Calculated properties

Within rev-vdW-DF2 on r2SCAN+rVV10 geometries, the reaction Nb-O + NH3 → Nb-NH2 + H-O of one molecule with one Nb-O bond in Nb<sub>2</sub>O<sub>5</sub> in non-crystalline form (one typical bond, r = 2 Å, θ(Nb–O–Nb) = 148°, nearest neighbors of attacked Nb: 6 O, of leaving O: 2 Nb) (remark: barely checked against measurements; a learned potential made the glass; other bonds change too; probably about 0.2 eV too low, to judge by coupled cluster on molecules; the search is unsure in glasses with a metal; includes the molecule's move from another atom, where it may react more easily; the attacked bond doesn't fully break) is found to have an activation barrier ΔE‡ referenced to the molecule's most stable precursor state at the bond of 2.30 eV.
The etch step (*O)SiF3 + HF(g) + MeOH(g) → *OH + CH3OH(g) + SiF4(g) (HF breaking the last Si-O back bond, with MeOH as the proton's relay; once the site has reacted with 2 HF) on amorphous SiO2 with 4.1 OH per nm² (at the Si that starts bonded to F at 1.56, F at 1.57, F at 1.57 and O at 1.60 Å, whose 1.60 Å bond breaks, 1.45 nm² cell) was studied in HSE06-D3(BJ)//r2SCAN+rVV10 with a ωB97M-V cluster correction (remark: r2SCAN+rVV10 missed its lab check on barriers; a higher saddle may lie on the way; a lower path may exist; one patch of a glass that a learned potential made; one site of one small amorphous model; the saddle covers only a later part of the step; the surface is metastable, as it has a lower form), where its activation energy barrier with the start of the path taken as zero equals 0.91 eV and its E(TS) − E(separated reactants) equals -0.43 eV.
Within r2SCAN+rVV10, the ligand transfer F* + HCl → Cl* + HF, which hands Cl to a top Ca atom (originally bonded to 7 F) on CaF<sub>2</sub> (111) (surface area of 1.52 nm² per cell) (remark: this method missed its lab check on barriers; a higher saddle may lie on the way) is found to have an intrinsic barrier from the adsorbed state of 0.10 eV, an energy of the transition state relative to the isolated reactants of -0.35 eV and a reverse activation barrier relative to the adsorbed products of 0.30 eV.
Within HSE06-D3(BJ)//r2SCAN+rVV10, the reaction O-H* + Mg(EtCp)2 → O-Mg(EtCp)* + EtCpH (first ligand exchange) on hydroxylated α-Al<sub>2</sub>O<sub>3</sub>(0001), with 15.3 bridging OH per nm² (in-plane supercell area of 1.37 nm²) (remark: r2SCAN+rVV10 missed its lab check on barriers) is found to have a barrier height ΔE‡ referenced to the adsorbed reactant state of 0.98 eV, a ΔE‡ relative to separated reactants of -0.77 eV, an activation barrier for the reverse reaction, starting from the adsorbed products of 1.46 eV and an overall barrier E<sub>b</sub> (biggest climb from any state to a downstream state, up to and including desorption) of 0.98 eV.
The ligand transfer F* + AlCl(CH3)2 → CH3* + AlFCl(CH3), which hands CH3 to the added Ga atom (originally bonded to 6 F) on GaF<sub>3</sub>(01-12) surface with one added formula unit of GaF<sub>3</sub> (surface area of 2.01 nm² per cell) was studied in r2SCAN+rVV10 (remark: this method missed its lab check on barriers; a higher saddle may lie on the way; a lower path may exist; the barrier may be largely the molecule's release from another site), where its intrinsic barrier from the adsorbed state equals 1.73 eV, its energy of the transition state relative to the isolated reactants equals -0.61 eV and its reverse activation barrier relative to the adsorbed products equals 1.09 eV.
The etch step (*Si)3SiCl + Cl(g) → (*Si)2SiCl2 + *Si• (Cl• breaking the Si-Si back bond) on Si(111) terminated with one Cl per outermost Si atom (surface area of 1.15 nm² per cell) was studied in RPBE//r2SCAN+rVV10 (remark: r2SCAN+rVV10 missed its lab check on barriers; its electronic state is in doubt; semilocal DFT tends to lower or remove radicals' barriers; the etchant has already bound at the start; the saddle may be that of another motion), where its intrinsic barrier from the adsorbed state equals 0.53 eV.
Within HSE06-D3(BJ)//r2SCAN+rVV10, the ligand transfer F* + Ga(CH3)3 → CH3* + GaF(CH3)2, which hands CH3 to a top Sn atom (originally bonded to 6 F) on SnF<sub>4</sub> (001) (surface area of 1.65 nm² per cell) (remark: r2SCAN+rVV10 missed its lab check on barriers; its electronic state is in doubt) is found to have an intrinsic barrier from the adsorbed state of 0.47 eV.
Within rev-vdW-DF2 on r2SCAN+rVV10 geometries, the reaction Sr-O + H2 → Sr-H + H-O of one molecule with one Sr-O bond in SrTiO<sub>3</sub> in non-crystalline form (for cleavage of one typical Sr–O bond of length 2.36 Å, Sr center bound to 8 O, departing O bound to 1 Ti and 3 Sr, angles at O of 102°, 110° and 118° to the bond) (remark: barely checked against measurements; a learned potential made the glass; other bonds change too; probably about 0.2 eV too low, to judge by coupled cluster on molecules; the search is unsure in glasses with a metal; reducing the cations instead may be far more favourable; includes the molecule's move from another atom, where it may react more easily; the attacked bond doesn't fully break) is found to have an activation barrier ΔE‡ referenced to the molecule's most stable precursor state at the bond of 1.66 eV.